First-principles data

compound, space group, case, method, result
thallium lead sulfide (Tl2PbS2), R-3m, temperature: 300, "Boltzmann equation in PET-MAD, on a structure that the potential relaxed and DFT didn't", average fractional linewidth Γ/ω at T = 300 K from the phonon BTE with an ML potential 9.13 %
Ag6MgGe2O6, P-31m, -, r2SCAN, E_f -1.20 eV atom⁻¹
silver copper tantalum selenide (AgCu2TaSe4), P-42m, -, HSE06, calculated band gap 2.37 eV
In3Sn3Mo2S4, P3m1, -, r2SCAN, density ρ 6.12 g cm⁻³; cohesive energy (E_coh) 3.74 eV atom⁻¹; D(E_F) 0.36 per eV per atom
LiNbO2, R3m, -, r2SCAN, net magnetization 0.00 μ_B/atom
NaSi2N3, Cmc21, -, r²SCAN+rVV10, calculated band gap 4.92 eV
Si3(BO3)4, F-43c, -, r²SCAN+rVV10, net magnetization 0.00 μ_B/atom
intermetallic Ga3Bi, Pbcm, -, r²SCAN+rVV10, E_f 0.01 eV atom⁻¹
strontium iron oxide (SrFe4O7), P312, -, r2SCAN, average volume per atom 12.7 Å³/atom
HfNH, R-3m, -, the Bethe-Salpeter equation for an X-ray absorption spectrum (on r²SCAN's bands), X-ray absorption cross section at the first maximum of the nitrogen K edge from the Bethe–Salpeter equation 2.07 Mb
yttrium thorium carbide (YTh3C4), Cmmm, -, PBEsol, B_0 141 GPa
ZnGaON, P3m1, temperature: 300, Boltzmann equation in r²SCAN, "avg. lattice thermal conductivity (LTC) at 300 K with the r2SCAN meta-GGA 70.3 W/(m K); lattice thermal conductivity along the least conductive direction at 300 K (BTE, r2SCAN) 61.45 W/(m K); max/min LTC anisotropy at 300 K (DFT-r2SCAN + BTE) 1.22; mean relative spectral width of the phonon modes at 300 K from Boltzmann transport theory at the r²SCAN level 0.74 %; ratio of coherence conductivity κ_c to total lattice thermal conductivity κ_L at 300 K (BTE with the r2SCAN functional) 0.09 %"